DFT results

compound & system & functional & remark & result \\
\hline
α-cristobalite SiO$_{2}$(101) surface with 4.9 single silanol groups per nm² & N atom (in C7H17HfN2O2; bonded to 2 C and Hf; one of 2 alike) of the adsorbed product of the step O-Hf(NEtMe)3* + HCOOH → O-Hf(NEtMe)2(O2CH)* + HNEtMe (earlier: Hf(NEtMe)4 binds at O-H and loses NEtMe as HNEtMe), coverage 0.61 per nm² & r²SCAN+rVV10 & the product may have lower forms & min. N-C bond distance 1.45 Å; largest bonded N–C distance 1.47 Å; bond length d(N-Hf) 2.01 Å; height along the surface normal, measured from the adsorbate-free slab's topmost heavy atom 2.4 Å \\
pristine Ru(0001) & N atom (bonded to 2 C and Si; one of 2 alike) of intact adsorbed SiH2(NEt2)2, coverage 0.63 per nm² & r²SCAN+rVV10 & at best metastable, as a reacted form is lower & min. N-C bond distance 1.44 Å; largest bonded N–C distance 1.46 Å; bond length d(N-Si) 1.72 Å; height along the surface normal, measured from the adsorbate-free slab's topmost heavy atom 3.9 Å \\
amorphous HfO2 with 6.7 F per nm² & N atom (bonded to 2 C and Si, and to Hf of the surface; one of 2 alike) of intact adsorbed SiMe2(NMe2)2, coverage 0.84 per nm² & r²SCAN+rVV10 & one small patch, and a learned potential made the glass; the surface is metastable, as it has a lower form & min. N-C bond distance 1.49 Å; largest bonded N–C distance 1.50 Å; bond length d(N-Si) 1.81 Å; d(N–Hf_surf) 2.58 Å; height along the surface normal, measured from the adsorbate-free slab's topmost heavy atom -0.2 Å \\
bare anatase-phase TiO$_{2}$ (101) substrate & N atom (bonded to 2 C and Si) of intact adsorbed SiH3(NiPr2), coverage 0.86 per nm² & r²SCAN+rVV10 & - & min. N-C bond distance 1.47 Å; largest bonded N–C distance 1.48 Å; bond length d(N-Si) 1.70 Å; height along the surface normal, measured from the adsorbate-free slab's topmost heavy atom 3.3 Å \\